A neutral Al antisite on the Sb site in orthorhombic Al4P2AsSb (space group Amm2) (32-atom cell) was studied in DFT-LDA, where its net spin magnetisation per cell equals 0.087 μB and its maximum site-projected spin moment equals 0.034 μB. Within rev-vdW-DF2, monoclinic ZrTeSe4 (space group P2/m) is found to have a calculated largest energy gap near the Fermi level of 0.672 eV and a calculated ε(lowest unoccupied) − ε(highest occupied) of 0.672 eV. Within PET-OMat-S (machine-learned potential), hexagonal Cu3Ni2Sc3 (space group P-62m) is found to have a cell volume per atom of 16 Å³/atom. A neutral vacant Sb site in tetragonal B4PAsSb2 (space group I-42m) (32-atom cell) was studied in mBJ, where its net spin magnetisation per cell equals 1 μB and its maximum site-projected spin moment equals 0.105 μB.